Computed values

When intermetallic Y2PdAg (Fm-3m) is calculated with DFT-r2SCAN, the formation energy is -0.6 eV/atom. When scandium titanium nitride (ScTi4N6) (Cmcm) is calculated with DFT-r2SCAN, the formation energy is -1.8 eV/atom. When niobium carbide (Nb3C) (Pmmn) is calculated with DFT-r2SCAN, the formation energy is -0.4 eV/atom. We ran r2SCAN+U on scandium vanadium oxide (ScV2O6) (Pc) and found that its formation energy is -2.8 eV/atom. When V8Tc (R-3) is calculated with DFT-r2SCAN, the formation energy is -0.1 eV/atom. We ran r2SCAN+rVV10 on Ba3Ag4Sn4 (Immm) and found that its formation energy is -0.5 eV/atom. We ran DFT-r2SCAN on Sc3AsS (Pnma) and found that its formation energy is -1.5 eV/atom. We ran r2SCAN+rVV10 on Na2TiTeO6 (R3) and found that its formation energy is -2.2 eV/atom. When Zr3CTe (Pnma) is calculated with r2SCAN+rVV10, the formation energy is -0.8 eV/atom. We ran r2SCAN+rVV10 on Sr2PH (R-3m) and found that its formation energy is -1.0 eV/atom. When AgSb4Se7 (P-3m1) is calculated with r2SCAN+rVV10, the formation energy is -0.3 eV/atom. When distorted inverse spinel lithium copper vanadate is calculated with DFT-r2SCAN, the formation energy is -2.0 eV/atom.